First-principles data

Formula	Space group	Case	Theory	Remark	Highest phonon wavenumber at q = 0 (without LO–TO splitting) [cm⁻¹]
tetragonal SnScMg₂	P4/mmm, #123	+2.4% biaxial strain in the (001) plane	r²SCAN	without LO-TO splitting	268